Simulation summary

[HSE06 + transition-state theory with r²SCAN prefactors] interstitial H in amorphous In-Mg oxide (In:Mg = 5:1), mean over samples (remark: a learned potential made the glass; the activation energy is too high, to judge by measurements on In-Ga-Zn oxides): base-10 logarithm of the defect diffusivity in cm²/s at 100 °C in the +1 charge state = -18.2, base-10 logarithm of the defect diffusivity in cm²/s at 200 °C in the +1 charge state = -14.7, base-10 logarithm of the defect diffusivity in cm²/s at 300 °C in the +1 charge state = -12.4, base-10 logarithm of the defect diffusivity in cm²/s at 400 °C in the +1 charge state = -10.8
[HSE06 (relaxed in HSE06) + transition-state theory with r²SCAN prefactors] interstitial H in amorphous In-W oxide (In:W = 5:1), 165-atom sample no. 2 (remark: a learned potential made the glass; the activation energy is too high, to judge by measurements on In-Ga-Zn oxides): log D (base 10, D in cm²/s) at 100 °C with E_F pinned at the CBM and trapping in the -1 charge state = -23.4, log D (base 10, D in cm²/s) at 200 °C with E_F pinned at the CBM and trapping in the -1 charge state = -18.6, log D (base 10, D in cm²/s) at 300 °C with E_F pinned at the CBM and trapping in the -1 charge state = -15.5, log D (base 10, D in cm²/s) at 400 °C with E_F pinned at the CBM and trapping in the -1 charge state = -13.3
[HSE06 + transition-state theory with r²SCAN prefactors] a-Ga₂O₃:H_i, 180-atom cell, configuration 6 (remark: a learned potential made the glass; the activation energy is too high, to judge by measurements): log D (base 10, D in cm²/s) at 300 °C with E_F pinned at the CBM and trapping in the -1 charge state = -15.4
[HISS + transition-state theory with r²SCAN prefactors] H at an interstitial site in amorphous In-Ga-Zn oxide (In:Ga:Zn = 1:3:6 at. ratio), 154-atom cell, configuration 7 (remark: a learned potential made the glass; the activation energy is too high, to judge by measurements): log D (base 10, D in cm²/s) at 100 °C with E_F pinned at the CBM and trapping in the -1 charge state = -19.0, log D (base 10, D in cm²/s) at 200 °C with E_F pinned at the CBM and trapping in the -1 charge state = -15.1, log D (base 10, D in cm²/s) at 300 °C with E_F pinned at the CBM and trapping in the -1 charge state = -12.6, log D (base 10, D in cm²/s) at 400 °C with E_F pinned at the CBM and trapping in the -1 charge state = -10.9